rev-vdW-DF2 gives a 180°-twisted PtSe₂ bilayer shifted halfway from AbC AcB to AbC BaC stacking (stacking written from the bottom layer up, anion sites capitalized, field-effect doping with two symmetric gates, 300 K electronic temperature, no relaxation upon doping) (remark: not checked against measurements) an electronic free energy relative to AbC AcB stacking with 3×10¹³ holes per cm² of 31.73 meV per unit cell, an electronic free energy relative to AbC AcB stacking with 1×10¹³ holes per cm² of 30.94 meV per unit cell, an electronic free energy relative to AbC AcB stacking with 0.3×10¹³ holes per cm² of 30.58 meV per unit cell, an electronic free energy relative to AbC AcB stacking with no carriers of 30.42 meV per unit cell, an electronic free energy relative to AbC AcB stacking with 0.3×10¹³ electrons per cm² of 30.33 meV per unit cell and an electronic free energy relative to AbC AcB stacking with 1×10¹³ electrons per cm² of 30.13 meV per unit cell.